| formula | symmetry | system | theory | E_vac − EF [eV] | experiment |
|---|---|---|---|---|---|
| Sc3GaN | Pm-3m | (111) surface, ending in half a plane of N over Sc3Ga | r2SCAN meta-GGA | 4.26 | - |
| Mo1 Ru7(101̄0) surface | No. 187 | top layer 2 Ru, then 2 Ru and MoRu | r2SCAN meta-GGA | 4.70 | - |
| Cu5As2 | Ibam | (010) surface, ending in half a plane of Cu over Cu and As | r2SCAN meta-GGA | 4.98 | - |
| rock salt EuS(110) surface | No. 225 | top layer EuS, then EuS | r²SCAN+rVV10 | 2.42 | EuS (cubic, Fm-3m): work function 3.3 eV |